Calculated properties

According to HSE06, interstitial H near the Si(111)/SiO₂ interface (9.0 Å into the Si from interface 2, bonded to 2 Si at charge +1, bonded to 1 Si at charge -1) (remark: one site in one model; a metastable level; this method missed its lab check; includes rebonding) has an ε_vert(-1→0) − EV(Si) of 0.36 eV, an E_rel (q: -1 → 0, after the vertical transition) of 0.28 eV and an offset ΔQ of the potential energy minima in the configuration coordinate diagram, 0/-1 of 5.1 amu^½ Å.

According to HSE06, interstitial H near the Si(001)/HfO₂ interface (0.6 Å into the Si from interface 1, the upper (001) face of Si against HfO2, bonded to 1 O at charge +1, bonded to 1 Hf + 1 Si at charge -1) (remark: one site in one model; one charge is only metastable; its depth differs with its charge; this method missed its lab check; includes rebonding) has an ε_vert(0→+1) − EV(Si) of 0.69 eV, an E_rel (q: 0 → +1, after the vertical transition) of 1.49 eV and an offset ΔQ of the potential energy minima in the configuration coordinate diagram, +1/0 of 9.5 amu^½ Å.

According to HSE06, a Si dangling bond (backed by three Si, a centre of the Pb family) near the interface of HfO2/SiO2 on Si(110) (0.9 Å into the Si from interface 1, the upper (110) face of Si against SiO2) (remark: one site in one model; this method failed its lab check; includes rebonding) has an ε_vert(+1→0) − EV(Si) of 1.45 eV, an E_rel (q: +1 → 0, after the vertical transition) of 1.13 eV, an ε_vert(0→+1) − EV(Si) of 0.08 eV, an E_rel (q: 0 → +1, after the vertical transition) of 0.24 eV and an offset ΔQ of the potential energy minima in the configuration coordinate diagram, +1/0 of 8.7 amu^½ Å.

At the HSE06 level, a Si dangling bond (backed by two N and one O) near the interface of Si4O5N2 on Si(001) (1.9 Å into the amorphous Si4O5N2 from interface 1) (remark: one site in one model; one charge is only metastable; this method missed its lab check) shows an ε_vert(-1→0) − EV(Si) of 0.36 eV, an E_rel (q: -1 → 0, after the vertical transition) of 1.24 eV and an offset ΔQ of the potential energy minima in the configuration coordinate diagram, 0/-1 of 2.1 amu^½ Å.